DFT results

We ran r2SCAN+rVV10 on orthorhombic GaB2N3 (Amm2) (remark: doubtful: the cell and its end members may not have kept one structure) and found that its enthalpy of mixing ΔH_mix from the P-6m2 end members BN and GaN is 99.39 meV per atom. When orthorhombic GaBN2 (Amm2) is calculated with PET-OMat-S (machine-learned potential) (remark: doubtful: it includes the strain energy of another functional's geometry), the enthalpy of mixing ΔH_mix from the P-6m2 end members BN and GaN is 185.2 meV per atom.